Computed values

tetragonal CdZnTe$_2$ in I-42d, carriers: holes | PBEsol, with HSE06's band energies | acoustic-phonon contribution to the hole resistivity, to the nearest 5% 5 % | HSE06 valence-band density-of-states mass 0.62 m0